{"formula": "Zr2VW3", "sg": "Cmmm, no. 65", "xc": "SevenNet-0 (machine-learned potential)", "ΔE_f [eV atom⁻¹]": -0.01}
{"formula": "Fe2CoNi5", "sg": "P4/mmm, no. 123", "xc": "PET-OMat-S (machine-learned potential)", "G_VRH [GPa]": 95.29, "Young's modulus E in the Hill approximation [GPa]": 242.5, "elastic stiffness coefficient c11 [GPa]": 352.1, "elastic stiffness coefficient c12 [GPa]": 53.08, "elastic stiffness coefficient c13 [GPa]": 131.8, "elastic stiffness coefficient c33 [GPa]": 262.8}
{"formula": "Rb2SrPbBr6", "sg": "P21/c, no. 14", "case": "-2.4% uniaxial strain along [100]", "xc": "DFT (PBE)", "atomic volume [A^3/atom]": 39.5}
{"formula": "GaB2N2P", "sg": "Amm2", "case": "on the lattice of AlB2N2P", "xc": "PBE0", "computed band gap [eV]": 2.26}